Calculated properties

diamond-cubic Ge (space group No. 227), ($\mathrm{Al_{Ge}}$ + $\mathrm{Ga_{Ge}}$) complex, spin state with total moment 1 μB for defect charge -1 and 0 μB for defect charge -2 by DD-r²SCAN (remark: the pair isn't bound at some charges; such values missed their lab check) → classical (Franck-Condon) emission energy for radiative electron capture at charge -1 0.35 eV, vertical photoionisation energy for hole release from charge state -1 0.36 eV
Si on Hf's site near the interface of monoclinic HfO2(001) on amorphous SiO2, site 3.9 Å inside monoclinic HfO$_2$, counted from interface 1, coordinated to 7 O by r²SCAN (remark: one site in one model; includes a wider rearrangement of the stack; the same calculation in HSE06 missed its lab check) → defect effective U parameter centered on charge state 0 3.38 eV
gaseous Al(SH), name: (sulfanyl)aluminium by G0W0@ωB97X-D3(BJ)//ωB97X-D3(BJ) (remark: not checked against measurements) → E$_B$ of occupied level 2 (numbered from the HOMO, degenerate levels grouped) 10.0 eV, E$_B$ of occupied level 3 (numbered from the HOMO, degenerate levels grouped) 12.5 eV, E$_B$ of occupied level 4 (numbered from the HOMO, degenerate levels grouped) 14.1 eV, E$_B$ of occupied level 5 (numbered from the HOMO, degenerate levels grouped) 22.1 eV
amorphous gallium-zinc oxide (5:1 Ga:Zn), Zn atom (bonded to 4 O; to 3 O without the defect; 2.50 Å from the defect) at interstitial H (charge +1; as a hydroxyl; nearest metals Ga at 2.4 Å, Zn at 2.5 Å, Zn at 2.5 Å, Ga at 2.6 Å and Ga at 2.8 Å) by r²SCAN (remark: not checked against measurements; a learned potential made the glass; without the cell's charged background, about 0.2 eV higher per unit of positive charge; with the core hole its sign may differ) → Zn 1s binding energy shift in the initial-state approximation, relative to the Zn mean in the pristine film 0.45 eV, initial-state Zn 1s core-level binding energy shift relative to the same atom in the defect-free structure 0.24 eV